| Crystal | Case | Theory | Remark | Number of free holes per dopant |
|---|---|---|---|---|
| bulk SiGe (F-43m) in which 3.12% of the germanium sites are occupied by zinc (impurity density 7.3×10²⁰ cm⁻³) | ordered alloy phase, periodic dopants in the neutral charge state, undoped r2SCAN lattice vectors, spin-orbit effects omitted | LAK on r2SCAN geometries | not checked against measurements | 2 |
| bulk AlP (F-43m) in which 3.12% of the aluminum sites are occupied by zinc (impurity density 7.6×10²⁰ cm⁻³) | periodic dopants in the neutral charge state, lattice vectors of the r2SCAN-relaxed undoped host, spin-orbit effects omitted | LAK on r2SCAN geometries | not checked against measurements | 1 |